formula  space group  system  theory  result  measured
AgAuInAlTe4  I-4  -  r2SCAN+rVV10  volume 31.5 Å³/atom  -
Ba4In8Ge15  R3  -  hybrid DFT (HSE06)  computed least direct gap 0.95 eV  -
Sr3LaSi8  P-4m2  -  DFT (r2SCAN)  net magnetic moment 0.00 μB/atom  -
Rb2LiSi4As5Te2  Cmc21  -  DFT (LDA)  net magnetic moment 0.00 μB/atom  -
BiAuS2  P3m1  -  rev-vdW-DF2  net magnetic moment 0.00 μB/atom  -
Rb3KGa4O8  P212121  -  r2SCAN+rVV10  net magnetic moment 0.00 μB/atom  -
LiLa3Y3Al3Se14 (021)  P1  -  r2SCAN+rVV10  surface energy 0.67 J/m2  -
ZrTiSi  P-62m  -  DFT (r2SCAN)  phonon-limited resistivity at 300 K 36.5 μΩ cm  -
CuAuGaAlTe4  I-4  temperature: 300  DFT (r2SCAN)  lattice thermal conductivity along c at 300 K by the Boltzmann equation in r2SCAN 1.16 W/(m K)  -
D03-ordered Fe3Co  -  -  DFT (r2SCAN)  bulk modulus 202 GPa  -
Au  I-43d  -  DFT (r2SCAN)  bulk modulus 136 GPa  Au (Fm-3m): bulk modulus = 173.2 GPa (298 K, isothermal)
Pa2Fe3Co  Pmna  -  DFT (r2SCAN)  mean ε2 of the transitions between bands from 800 to 2500 nm 53.9; mean absorption of a small sphere in water from 700 to 1350 nm 3.1 μm² per μm³; mean absorption of a small sphere in water from 400 to 700 nm 8.3 μm² per μm³  -
Ni4GeSi7  P-43m  -  G0W0@r2SCAN  lifetime of electrons at 2 eV by G0W0 11.1 fs; inelastic mean free path of electrons at 2 eV by G0W0 7.3 nm; inelastic mean free path of electrons at 5 eV by G0W0 3.5 nm; lifetime of holes at 2 eV by G0W0 14.2 fs; inelastic mean free path of holes at 2 eV by G0W0 8.6 nm  -
HfSn2Se4 (210)  Pbam  -  r2SCAN+rVV10  surface energy 0.21 J/m2  -
Zn2In2RhVO9  Cmcm  -  DFT (r2SCAN)  bulk modulus 183 GPa  -
MgCN2  R-3m  temperature: 300  Boltzmann equation in PET-MAD, on a structure that the potential relaxed and DFT didn't  mean lattice thermal conductivity at 300 K by the Boltzmann equation in a learned potential 23.01 W/(m K); lattice thermal conductivity in its best direction at 300 K by the Boltzmann equation in a learned potential 26.53 W/(m K); lattice thermal conductivity in its worst direction at 300 K by the Boltzmann equation in a learned potential 21.26 W/(m K); ratio of the best direction's lattice thermal conductivity to the worst's at 300 K by the Boltzmann equation in a learned potential 1.25; mean lattice thermal conductivity with one isotope of each element at 300 K by the Boltzmann equation in a learned potential 23.84 W/(m K); mean width of the phonons, as a share of their frequency, at 300 K by the Boltzmann equation in a learned potential 1.25 %  -